Simulation summary

r²SCAN+rVV10 gives the reaction O-H* + Ru(EtCp)2 → O-Ru(EtCp)* + EtCpH (Ru(EtCp)2 = bis(ethylcyclopentadienyl)ruthenium) at a full inhibitor layer of pivalic acid (bound by tBuCOOH + OH* → C5H9O2* + H2O; 0.7 per nm²) on methylated a-SiO2 (SiOCH model) with 2.8 Si-CH3 and 1.4 OH per nm² (A = 1.45 nm² per cell) (remark: one patch of a glass that a learned potential made; the slab may have a lower form) a Bader charge of the reacting O atom at the transition state of -1.44 e, a Bader charge of the reacting H atom at the transition state of 0.42 e, a Bader charge of the reacting Ru atom at the transition state of 0.81 e and a Bader charge of the reacting C atom at the transition state of -0.18 e.